Q: What does r²SCAN with HSE06 band edges give for the Ti$_{3}$Cu$_{4}$/SiGe(001) metal-semiconductor junction (remark: this method failed its lab check)?
A: The electron barrier is 0.59 eV and the hole barrier is 0.44 eV.

Q: What does r²SCAN with HSE06 band edges give for the Yb/GaN(0001) metal-semiconductor junction (remark: this method failed its lab check)?
A: The electron barrier is 0.74 eV and the hole barrier is 2.41 eV.

Q: What does r²SCAN with HSE06 band edges give for the MgAg/SiGe(110) metal-semiconductor junction (remark: this method failed its lab check)?
A: The electron barrier is 0.71 eV and the hole barrier is 0.33 eV.

Task: estimate the r²SCAN with HSE06 band edges result for the ErSi/Si(001) metal-semiconductor junction, with interfacial Mg (remark: this method failed its lab check; 4f levels left out).
Answer: electron barrier 0.37 eV and hole barrier 0.75 eV

Task: estimate the r²SCAN+rVV10 with HSE06 band edges result for perovskite Ti$_{3}$AlC(110) on an orthorhombic MgTe$_{2}$O$_{5}$(001) substrate (remark: this method failed a lab check: a barrier's change between two metals on one substrate).
Answer: electron barrier 1.18 eV and hole barrier 2.09 eV

Task: estimate the r²SCAN+rVV10 with HSE06 band edges result for a film of Ag(111) on CaMoO$_{4}$(001).
Answer: electron barrier 0.56 eV

Task: estimate the r²SCAN+rVV10 with HSE06 band edges result for a film of Os(0001) on quartz-structured SiO$_{2}$(0001).
Answer: electron barrier 3.26 eV

Q: What does r²SCAN+rVV10 with HSE06 band edges give for the single-layer Sb$_{2}$Te$_{3}$/Sb(01-12) interface (remark: this method failed a lab check: a barrier's change between two contacts, against spectra)?
A: The electron barrier is -0.159 eV and the hole barrier is 0.893 eV.

Task: estimate the r²SCAN+rVV10 with HSE06 band edges result for Fddd TiGe2(010) on P4/nmm BaHCl(001) (remark: this method failed a lab check: a barrier's change between two metals on one substrate).
Answer: electron barrier 1.85 eV and hole barrier 2.58 eV

Q: What does r²SCAN with hybrid band edges give for amorphous Hf2Tb2O7 on monolayer MoS2 (remark: a learned potential made the glass; this method failed its lab check; 4f levels left out)?
A: The electron barrier is 3.179 eV and the hole barrier is 0.745 eV.

Q: What does r²SCAN with HSE06 band edges give for the Hf$_{5}$Si$_{3}$/3C-SiC(110) metal-semiconductor junction (remark: this method failed its lab check)?
A: The electron barrier is 0.79 eV and the hole barrier is 1.44 eV.

Task: estimate the r²SCAN with HSE06 band edges result for the PtBi/GaN(0001) metal-semiconductor junction (remark: this method failed its lab check).
Answer: electron barrier 0.74 eV and hole barrier 2.41 eV